Calculated properties

Formula, Space group, Functional, Result
Mg3Ga2Cl8, C2/m, r2SCAN + spin-orbit coupling, spin-orbit-induced spin splitting in the valence band 0.00 meV; valence-band spin-splitting coefficient α 0.00 eV Å; energy separation of the spin-split conduction bands 0.00 meV; linear spin-splitting coefficient of the conduction band 0.00 eV Å
K4Zr5O12, P-3m1, r2SCAN + spin-orbit coupling, spin-orbit-induced spin splitting in the valence band 0.00 meV; valence-band spin-splitting coefficient α 0.00 eV Å; energy separation of the spin-split conduction bands 0.00 meV; linear spin-splitting coefficient of the conduction band 0.00 eV Å
Ba7H12F2, P-6, r2SCAN + spin-orbit coupling, spin-orbit-induced spin splitting in the valence band 22 meV; energy separation of the spin-split conduction bands 8 meV
Tl2Te3, C2/c, r2SCAN + spin-orbit coupling, spin-orbit-induced spin splitting in the valence band 0.00 meV; valence-band spin-splitting coefficient α 0.00 eV Å; energy separation of the spin-split conduction bands 0.00 meV; linear spin-splitting coefficient of the conduction band 0.00 eV Å
Rb2CdP2O6, R-3m, r2SCAN + spin-orbit coupling, spin-orbit-induced spin splitting in the valence band 0.00 meV; valence-band spin-splitting coefficient α 0.00 eV Å; energy separation of the spin-split conduction bands 0.00 meV; linear spin-splitting coefficient of the conduction band 0.00 eV Å
NaBrO2, P21/c, r2SCAN + spin-orbit coupling, spin-orbit-induced spin splitting in the valence band 0.00 meV; valence-band spin-splitting coefficient α 0.00 eV Å; energy separation of the spin-split conduction bands 0.00 meV; linear spin-splitting coefficient of the conduction band 0.00 eV Å
ZnScInO4, Imma, r2SCAN + spin-orbit coupling, spin-orbit-induced spin splitting in the valence band 0.00 meV; valence-band spin-splitting coefficient α 0.00 eV Å; energy separation of the spin-split conduction bands 0.00 meV; linear spin-splitting coefficient of the conduction band 0.00 eV Å
Ga2Se3, P6122, r2SCAN + spin-orbit coupling, spin-orbit-induced spin splitting in the valence band 0.00 meV; energy separation of the spin-split conduction bands 0.00 meV
Ag2PoI4, I4/m, r2SCAN + spin-orbit coupling, spin-orbit-induced spin splitting in the valence band 0.00 meV; valence-band spin-splitting coefficient α 0.00 eV Å; energy separation of the spin-split conduction bands 0.00 meV; linear spin-splitting coefficient of the conduction band 0.00 eV Å
HgCdRe2O8, C2/m, r2SCAN + spin-orbit coupling, spin-orbit-induced spin splitting in the valence band 0.00 meV; valence-band spin-splitting coefficient α 0.00 eV Å; energy separation of the spin-split conduction bands 0.00 meV; linear spin-splitting coefficient of the conduction band 0.00 eV Å
Al2GeTe4, I-4, r2SCAN + spin-orbit coupling, spin-orbit-induced spin splitting in the valence band 11 meV; valence-band spin-splitting coefficient α 0.28 eV Å; energy separation of the spin-split conduction bands 0.00 meV; linear spin-splitting coefficient of the conduction band 0.15 eV Å
C10H14Cl3NO5, P21, r2SCAN + spin-orbit coupling, spin-orbit-induced spin splitting in the valence band 1 meV; energy separation of the spin-split conduction bands 0.00 meV
C6H6BFO2, P21/c, r2SCAN + spin-orbit coupling, spin-orbit-induced spin splitting in the valence band 0.00 meV; valence-band spin-splitting coefficient α 0.00 eV Å; energy separation of the spin-split conduction bands 0.00 meV; linear spin-splitting coefficient of the conduction band 0.00 eV Å
KH5, Imm2, r2SCAN + spin-orbit coupling, spin-orbit-induced spin splitting in the valence band 0.00 meV; energy separation of the spin-split conduction bands 0.00 meV
Rb3Y2ScS6, C2/m, r2SCAN + spin-orbit coupling, spin-orbit-induced spin splitting in the valence band 0.00 meV; valence-band spin-splitting coefficient α 0.00 eV Å; energy separation of the spin-split conduction bands 0.00 meV; linear spin-splitting coefficient of the conduction band 0.00 eV Å
SrLa5F17, P1, r2SCAN + spin-orbit coupling, spin-orbit-induced spin splitting in the valence band 0.00 meV; valence-band spin-splitting coefficient α 0.06 eV Å; energy separation of the spin-split conduction bands 14 meV